formula, case, expt., method, remark, result
interface between a-Al2O3 and InSb (100), -, -, r2SCAN with hybrid band edges, a learned potential made the glass; this method failed its lab check, hole barrier height 3.55 eV; IPE barrier Φe 3.57 eV
Zr (10-10)/ferroelectric orthorhombic HfO2 (100) junction, -, -, r2SCAN+rVV10, this method failed a lab check: work of separation, work of separation (WoS) 2.64 J/m²
Bi2TeO6 (010)/tetragonal ZrO2 (100) junction, -, -, r2SCAN+rVV10, -, work of separation (WoS) 2.05 J/m²; d_min (film–substrate) 2.03 Å; interface dipole (ID) 1.84 eV
substitutional Al on the Si site at the PdSi(001)/Si(111) interface, 1.3×10¹⁴/cm², -, HSE, an idealized interface; the same calculation in r2SCAN failed its lab check, electron SBH 0.75 eV; valence-band Schottky barrier 0.40 eV
TiN(111)/GaN(10-10) interface with Zn substituted for Ga, 0.76×10¹⁴/cm², -, r²SCAN, an idealized interface; this method failed its lab check on Si and Ge, change in n-type Schottky barrier height (doped − undoped) 0.16 eV
SrGd2O4 (001) on top of AlInAs2 (100) [zincblende (110)], -, -, r2SCAN+rVV10 with HSE06 band edges, 4f levels left out, barrier height for holes going from SrGd2O4 to AlInAs2 -2.23 eV; barrier height for electrons going from AlInAs2 to SrGd2O4 1.46 eV
P63/mmc Tl(0001) on R3m MoS2(0001), -, -, r2SCAN+rVV10, -, d_min (film–substrate) 3.14 Å; interface dipole (ID) -1.08 eV
"Nb5Si3 on Si(001), with segregated Ba", -, -, r2SCAN with HSE06 band edges, this method failed its lab check, Schottky barrier height for electrons 0.36 eV; Schottky barrier height for holes 0.76 eV
Ta2C (01-11)/Si3Ge (112) [diamond structure (110)] Schottky contact, -, -, r2SCAN+rVV10 with HSE06 band edges, this method failed a lab check: a barrier's change between two metals on one substrate, Schottky barrier height for electrons 0.37 eV; Schottky barrier height for holes 0.46 eV
Ta-terminated Ta2N (10−11) (ε-Fe2N structure) with a Mg (0001) overlayer, -, -, r2SCAN+rVV10, -, interfacial cleavage energy 2.92 J/m²; adhesion energy Wad (capped at twice the metal's surface energy) 1.33 J/m²; Young–Dupré contact angle 0 °; interface distance d_int 1.56 Å
MgO (100) on top of AlN (10-10), -, "the interface of AlN with MgO: conduction band offset = 1.5 eV (MgO's edge is the higher, film, XPS)", r2SCAN+rVV10 with dielectric-dependent hybrid r2SCAN band edges, this method missed its lab check, barrier height for electrons going from AlN to MgO 0.26 eV
TiSb2 on ZnO(0001), -, -, r²SCAN, -, energy per unit interface area -2.51 J/m²
TiSi-terminated Ti5Si3 (0001) (Mn5Si3 structure) with a Cu (111) overlayer, -, -, r2SCAN+rVV10, -, interfacial cleavage energy 3.13 J/m²; adhesion energy Wad (capped at twice the metal's surface energy) 3.13 J/m²; Young–Dupré contact angle 47 °; interface distance d_int 2.01 Å
Ho on InGaP2 (110), -, -, r2SCAN with HSE06 band edges, this method failed a lab check: a barrier's change between two contacts on one III–V crystal; this method failed a lab check: a barrier's change between two nitrides or other such compounds on Si or Ge; 4f levels left out, Schottky barrier height for electrons 1.05 eV; Schottky barrier height for holes 0.69 eV
HfO2 (101) (tetragonal zirconia structure) with a Ni (001) overlayer, -, -, r2SCAN+rVV10, this method failed a lab check: a work of adhesion's change between two substrates, interfacial cleavage energy 1.66 J/m²; adhesion energy Wad (capped at twice the metal's surface energy) 1.66 J/m²; Young–Dupré contact angle 115 °
RhSi (110)/TmOI (001) junction, -, -, r2SCAN+rVV10, -, d_min (film–substrate) 3.65 Å; interface dipole (ID) 0.37 eV
YSe on ZnSe (001), -, -, r²SCAN, -, energy per unit interface area -1.22 J/m²
Si replacing Al or Ga at the interface of Al0.25Ga0.75As grown on GaAs(001), 0.78×10¹⁴/cm², -, r²SCAN, -, segregation energy from bulk GaAs 0.02 eV; segregation energy from bulk Al0.25Ga0.75As -0.01 eV
N-terminated MoN (11−20) (δ-MoN structure) with a Ni (001) overlayer, -, -, r2SCAN+rVV10, -, interfacial cleavage energy 2.64 J/m²; adhesion energy Wad (capped at twice the metal's surface energy) 2.64 J/m²; Young–Dupré contact angle 95 °; interface distance d_int 0.87 Å
PdCoO2 on AlSb(001), -, -, r2SCAN with HSE06 band edges, this method failed a lab check: a barrier's change between two contacts on one III–V crystal; this method failed a lab check: a barrier's change between two nitrides or other such compounds on Si or Ge, Schottky barrier height for electrons 1.23 eV; Schottky barrier height for holes 0.34 eV
Hf2Au on BAs (001), -, -, r2SCAN with HSE06 band edges, this method failed its lab check, Schottky barrier height for electrons 0.64 eV; Schottky barrier height for holes 1.12 eV
Bi on BeTe (001), -, -, r²SCAN, -, energy per unit interface area 0.60 J/m²
F-43m AlSb(100) on Pbcn CaB2O4(101), -, -, r2SCAN+rVV10, -, work of separation (WoS) 0.28 J/m²; d_min (film–substrate) 2.11 Å; interface dipole (ID) 0.75 eV
IrGa on AlGaN2(0001), -, -, r²SCAN, -, energy per unit interface area 1.40 J/m²